Simulation summary

Q: What does r2SCAN meta-GGA give for V_N^0 (site 1 of 4) in CN4NbTi4 in R3m, #160 (supercell size: 40 atoms)?
A: The average nearest-neighbor outward relaxation at the defect site is 0.055 Å and the maximum displacement of a host atom from its unrelaxed position is 0.122 Å.

Q: What does GGA-PBEsol give for a neutral P interstitial in InGa4P2Sb3 in R3m (30-atom cell, from the pure elements)?
A: The E_f is 2.5 eV.

Q: What does GGA-PBEsol give for P_N (site 2 of 5) in N8Ti5Zr3 in F222, #22 (1/16 substitution)?
A: The substitution energy E_sub is 3.7 eV.

Q: What does HSE06 hybrid DFT give for a (001)-oriented film of BaIn2Rh (≈8-Å-thick layer)?
A: The E_vac − E_F is 3.5 eV.

Task: estimate the DFT-LDA result for the (001) surface of TiSnS4 in P21/c (6.1 Å film) (remark: doubtful: the cells may differ in a second way, such as a distortion that only some of them made, so their differences needn't come from the stated change).
Answer: IP 5.4 eV

Task: estimate the HSE06 hybrid DFT result for BaBiLa in I4/mmm, #139.
Answer: density of states within about 0.4 eV of the Fermi energy 0.919 states/eV per atom

Q: What does MACE-MPA-0 (machine-learned potential) give for γ-Ba4O9Ta2 in P6_3/m, #176?
A: The heat of formation is -3.1 eV/atom.

Task: estimate the GGA-PBEsol result for the (110) surface of VB (vanadium monoboride) in I4_1/amd, #141 (5.3 Å thick layer).
Answer: density of states within about 0.2 eV of the Fermi energy 0.564 states/eV per atom

Q: What does DFT-LDA give for the (11-20) surface of ZrCuGa in P-6m2 (4.1 Å film) (remark: doubtful: it includes the strain energy of another functional's geometry)?
A: The E_surf is 2.2 J/m2.

Task: estimate the r²SCAN+rVV10 result for Sb_Mg in Cd2HgMgS4 in Pm, #6 (1/4 substitution).
Answer: substitution energy E_sub 4.6 eV

Task: estimate the PET-MAD-S 1.6 (machine-learned potential) result for Al_Pt (site 3 of 3) in CuLa4Pt3 in Pmm2, #25 (1/12 substitution).
Answer: substitution energy E_sub 1.9 eV

Q: What does evGW@r²SCAN give for Ag2Ga2Se3Te in Fmm2, #42?
A: The calculated band gap E_g is 0.6 eV.

Task: estimate the MACE-MPA-0 (machine-learned potential) result for a neutral C vacancy in a sheet of NiCuC4N4 (20-atom cell, from the pure elements).
Answer: E_f 2.3 eV

Q: What does GGA-PBEsol give for a (100) film of Co3Pt2Ni4 (about 11 Å thick (on the ordered crystal's own axes), with Fe for the outermost Ni)?
A: The E_vac − E_F is 4.7 eV.

Task: estimate the DFT-LDA result for Vac_Ta^0 in Fe4TaV in F-43m, #216 (supercell size: 24 atoms) (remark: doubtful: the result may owe much to the strain of another method's geometry).
Answer: total magnetization of the cell 17.36 μB and maximum spin magnetic moment on a single atom 1.432 μB

Task: estimate the HSEsol result for Hg_Zn^0 in Hg2MgTe4Zn in R3m, #160 (supercell size: 32 atoms).
Answer: calculated widest gap in the density of states around E_F 0.597 eV and calculated gap between the highest occupied and lowest unoccupied levels 0.597 eV

Task: estimate the r2SCAN meta-GGA result for the Al3RuSc2 (10-10) surface in P6_3/mmc, #194 (4.6 Å thick layer).
Answer: density of states within about 0.2 eV of the Fermi energy 0.702 states/eV per atom

Q: What does GGA-PBEsol give for the NiS8Zr4 (100) surface in C2/m, #12 (12.5 Å thick layer)?
A: The E_surf is 1.5 J/m2.

Task: estimate the HSE06 hybrid DFT result for a neutral Cd interstitial in TlCdSb in Pnma (24-atom cell).
Answer: density of states within about 0.4 eV of the Fermi energy 0.232 states/eV per atom

Q: What does PET-OMAD-S (machine-learned potential) give for CuInGeSe4 in C2?
A: The average volume per atom is 25 A^3/atom.

Q: What does GGA-PBEsol give for the InPt2U2 (100) surface in P4_2/mnm, #136 (7.4 Å thick layer) (remark: doubtful)?
A: The density of states within about 0.2 eV of the Fermi energy is 2.227 states/eV per atom, the spin polarization near E_F is 36.48 % and the maximum spin magnetic moment on a single atom is 1.945 μB.

Q: What does r²SCAN+SOC give for Pb_Zr in Hf2N4NbZr in P-6m2, #187 (1/4 substitution)?
A: The density of states within about 0.4 eV of the Fermi energy is 0.331 states/eV per atom.

Q: What does r2SCAN meta-GGA give for the Ga4InSb5 (100) surface in Imm2, #44 (6.6 Å thick layer)?
A: The IP is 4.8 eV.

Task: estimate the SevenNet-l3i5 (machine-learned potential) result for CdKO2Rb in I4mm, #107.
Answer: frequency of the lowest Γ-point optical mode (negative values denote imaginary frequencies) 64.18 1/cm

Q: What does r²SCAN-L give for Pt2ScSrZn in I-4m2, #119?
A: The density of states within about 0.4 eV of the Fermi energy is 0.546 states/eV per atom.

Q: What does r2SCAN meta-GGA give for Co_Ir in CrIr3 in Pm-3m, #221 (1/24 substitution) (remark: doubtful)?
A: The density of states within about 0.4 eV of the Fermi energy is 0.707 states/eV per atom, the spin polarization near E_F is 33.58 %, the total magnetization of the cell is 10.69 μB and the maximum spin magnetic moment on a single atom is 2.430 μB.

Task: estimate the GGA-PBEsol result for V_Ge^0 (site 4 of 14) in Ge7Si in Pm, #6 (supercell size: 32 atoms).
Answer: average nearest-neighbor outward relaxation at the defect site -0.326 Å and maximum displacement of a host atom from its unrelaxed position 0.470 Å

Q: What does r2SCAN meta-GGA give for S_Se^0 (site 5 of 5) in SSe7Zn8 in Cm, #8 (supercell size: 32 atoms)?
A: The calculated widest gap in the density of states around E_F is 1.995 eV and the calculated gap between the highest occupied and lowest unoccupied levels is 1.995 eV.

Q: What does HSE06 hybrid DFT give for the (010) surface of CuCdGaS3 in Cm (5.7 Å film)?
A: The IP is 5.9 eV.

Task: estimate the HSE12s result for a (001)-oriented film of Mg2O3Zn (around 13 Å thick, {100} surface in the parent cubic setting, substitutional Hg on the outermost Zn sites).
Answer: calculated minimum vertical band gap 0.950 eV

Q: What does DFT-LDA give for Zr_Mo in alpha-molybdenum diboride in P6/mmm, #191 (Zr doping level: 5.56%)?
A: The density of states within about 0.4 eV of the Fermi energy is 0.476 states/eV per atom.

Q: What does HSE06 hybrid DFT give for AgZnVO4 in I-4?
A: The cell parameter a is 5.174 Å, the unit-cell parameter c is 8.191 Å, the ρ is 4.365 g cm⁻³, the avg. NN distance r_NN is 1.837 Å and the minimum atomic pair distance r_min is 1.702 Å.